Task: estimate the r2SCAN result for Sc substituting for Ta (site 1 of 2) in TiTaC (R3m) (1 in 8).
Answer: lattice constant a 6.140 Å, lattice constant c 15.06 Å, mean distance from the doped site to its 3 nearest neighbours 2.262 Å and change in volume per atom 1.431 %

Task: estimate the N12 result for an iridium-for-cobalt substitution (site 2 of 3) in Ru₂Co₃Ni₅ (P3m1, No. 156) (16.7% Ir).
Answer: density of states within about 0.4 eV of the Fermi level 1.376 states/eV per atom, spin polarisation near the Fermi level -35.91 %, net spin moment of the cell 11.94 μB and largest spin moment on one atom 1.664 μB

Task: estimate the r2SCAN result for a (010) slab of LaIrIn₂ (Cmcm, No. 63) (15.3 Å film).
Answer: surface energy 0.90 J/m²

Q: What does HSE06 give for an iron-for-copper substitution (site 1 of 2) in enargite-type Cu₃SbS₄ (1 in 12)?
A: The density of states within about 0.4 eV of the Fermi level is 0.241 states/eV per atom, the spin polarisation near the Fermi level is 23.82 %, the net spin moment of the cell is 3.136 μB and the largest spin moment on one atom is 3.503 μB.

Task: estimate the HSE06 result for a lanthanum-for-barium substitution in BaEu₂NiO₅ (Immm, No. 71) (1 in 4).
Answer: largest spin moment on one atom 6.112 μB

Task: estimate the PBEsol result for a sulfur-for-oxygen substitution (next to 1 Ge) in CaTiGeO₅ (C2/c, No. 15) (1 in 20).
Answer: calculated widest gap near the Fermi level 2.507 eV and calculated gap between filled and empty levels 2.507 eV

Q: What does DD-r2SCANH give for ScBiO4 (Cmmm)?
A: The calculated gap between filled and empty levels is 2.238 eV.

Q: What does rSCAN give for IrPtSi (P4/nmm, No. 129)?
A: The density of states within about 0.4 eV of the Fermi level is 0.442 states/eV per atom.

Q: What does LMBJ give for a neutral selenium vacancy in MgAl₂Se₄ (I4̄, No. 82) (56-atom cell)?
A: The calculated widest gap near the Fermi level is 3.332 eV and the calculated gap between filled and empty levels is 3.332 eV.

Task: estimate the BLYP result for a neutral nickel vacancy (site 3 of 3) in Ca₂Ni₃P₄ (P4̄m2, No. 115) (36-atom cell).
Answer: density of states within about 0.4 eV of the Fermi level 0.495 states/eV per atom

Task: estimate the HSE06 result for a neutral iron antisite on the platinum site (next to 11 Fe and 1 Mn) in MnFe₈Pt₂Pd (Pm, No. 6) (24-atom cell, from the pure elements) (remark: not the ground state; doubtful: it includes the strain energy of another functional's geometry).
Answer: formation energy 1.15 eV

Q: What does HSE06 give for a thin (110)-oriented layer of LaNi₃Zn₂ (about 12 Å thick (on the ordered crystal's own axes), with Co for the outermost Ni)?
A: The net magnetic moment is 0.18 μB per atom.

Task: estimate the GFN1-xTB (tight binding) result for InGa₃Al₈As₁₂ (Cm, No. 8).
Answer: bulk modulus 65 GPa

Task: estimate the PBEsol result for PtSeTe (P3m1, No. 156).
Answer: calculated band gap 0.00 eV

Q: What does HSE06 give for a (112̄0) slab of SrPtTeO₆ (P312, No. 149) (7.9 Å film)?
A: The surface energy is 1.58 J/m².

Task: estimate the r2SCAN result for MgYSc₂Zn₄ (R3̄m, No. 166).
Answer: density of states within about 0.2 eV of the Fermi level 0.628 states/eV per atom

Task: estimate the SevenNet-l3i5 (machine-learned potential) result for TaW₂B₄ (Immm, No. 71).
Answer: bulk modulus 328 GPa

Task: estimate the PBEsol result for Hf₂CuGa (Fm3̄m, No. 225).
Answer: density of states within about 0.2 eV of the Fermi level 0.321 states/eV per atom and mean Fermi velocity 3.217 10⁵ m/s

Q: What does r2SCAN give for a (110) slab of La₅SiTe₄ (I4/m, No. 87) (14.2 Å film)?
A: The mean distance to the nearest neighbour is 3.090 Å, the distance between the film's outermost nuclei is 13.17 Å and the shortest distance between two atoms is 2.891 Å.

Q: What does HSE06 give for a (010) slab of WMoSiGe₃ (Cm, No. 8) (8.2 Å film) (remark: doubtful: it includes the strain energy of another functional's geometry)?
A: The surface energy is 2.45 J/m².

Task: estimate the r2SCAN result for a tin-for-yttrium substitution in ThSi2-type yttrium disilicide (I4₁/amd, No. 141) (1 in 10).
Answer: lattice constant a 4.013 Å, lattice constant c 14.40 Å, mean distance from the doped site to its 12 nearest neighbours 3.102 Å and change in volume per atom 0.786 %

Task: estimate the r2SCAN result for Cu₂HfSe₃ (P2₁/m, No. 11).
Answer: onset of strong absorption (10 per μm) 1.876 eV, reflectance at 589 nm 38.30 %, refractive index at 589 nm 3.993, extinction coefficient at 589 nm 0.977, refractive index at 193 nm 2.114 and extinction coefficient at 193 nm 1.617

Q: What does Hartree-Fock give for a tantalum-for-tin substitution in chalcopyrite cadmium tin phosphide (1 in 8)?
A: The net spin moment of the cell is 1 μB and the largest spin moment on one atom is 0.781 μB.

Task: estimate the r2SCAN+D3(BJ)-ATM result for GaAl₃PAs₃ (Pmm2, No. 25).
Answer: calculated widest gap near the Fermi level 1.682 eV and calculated gap between filled and empty levels 1.682 eV